First-principles data

[r2SCAN] Cu3HgPd2 [P4/mmm, tetragonal]: N(E) within ~0.2 eV of E_F = 0.274 states/eV per atom
[vdW-DF-C09] IrPd7 [Fm-3m, cubic]: cell volume per atom = 14 Å³ per atom
[PET-OMat-S+D3(BJ) (machine-learned potential)] Ga2Li2S3Se [C2, monoclinic]: cell volume per atom = 20 Å³ per atom
[GFN1-xTB (tight binding)] Al2Ga3P6Tl [P3m1, trigonal]: cell volume per atom = 23 Å³ per atom
[r2SCAN+D3(BJ)] NbReS3Se [P3m1, trigonal]: N(E) within ~0.2 eV of E_F = 0.687 states/eV per atom
[LDA] BaBi2O4S2 [C2, monoclinic]: formation energy from the elements = -1.3 eV per atom
[PBEsol] Al2AsBP2 [P3m1, trigonal], -0.5% biaxial strain in the (10-10) plane: calculated VBM–CBM gap = 0.9 eV
[optB88-vdW] HfCuGe [P63/mmc]: cell volume per atom = 16 Å³ per atom
[r2SCAN+D4] Cs2GaInSe4 [C2, monoclinic]: effective mass of electrons = 0.31 m0
[PBEsol] Co2Sb2Ta [P-3m1, trigonal]: cell volume per atom = 20 Å³ per atom
[PET-MAD-S 1.6 (machine-learned potential)] GaIn5Sb6 [C222, orthorhombic]: cell volume per atom = 34 Å³ per atom
[SOGGA] AsB2Sb [R3m, rhombohedral], +1.5% uniaxial strain along [1-100]: strain energy = 2.594 meV atom⁻¹, axial stress under uniaxial loading (tensile positive) = 3.560 GPa
[r2SCAN] HfK2O6Te [Fm-3m, cubic], +2.4% uniaxial strain along [001]: cell volume per atom = 13 Å³ per atom
[PBEsol] AlO4ScZn [R3m, rhombohedral]: calculated VBM–CBM gap = 3.2 eV
[r2SCAN] wurtzite-stannite Cu2MgS4Si, +1.5% biaxial strain in the (001) plane, other dimensions held: strain energy = 4.639 meV atom⁻¹, average in-plane normal stress (+ tensile, − compressive) = 2.575 GPa
[PET-OMAD-S (machine-learned potential)] Ag3Pt4Zn [I4/mmm, tetragonal]: lowest zone-centre optic mode frequency (negative when imaginary) = 66.18 cm-1
[r2SCAN+rVV10] Cd2Sn2S3Te [Amm2] (remark: doubtful: it relaxed to a cell whose proportions differ from the given one's by over 8%): cell volume per atom = 24 Å³ per atom
[r2SCAN-L] NbMoAl10 [P312]: cell volume per atom = 15 Å³ per atom
[r2SCAN] GeIrTi [P-6m2, hexagonal] (remark: without LO-TO splitting): highest Γ-point phonon frequency = 260 cm-1
[LDA] BaAuGa2Al [I-4m2]: cell volume per atom = 21 Å³ per atom
[r2SCAN] zinc-blende CdSe [F-43m], -1% biaxial strain in the (110) plane: calculated smallest valence-to-conduction band gap at the same k-point = 1.008 eV; vs observed: unstrained CdSe (sphalerite, F-43m): band gap 1.7 eV (300 K, direct)
[optPBE-vdW] As4NbO4Ta3 [P1, triclinic]: formation energy from the elements = -1.4 eV per atom
[PBEsol] BaCuLaS4 [I4mm, tetragonal]: compression modulus = 76 GPa
[PET-OMat-S (machine-learned potential)] InAlPSb [Pmm2]: cell volume per atom = 28 Å³ per atom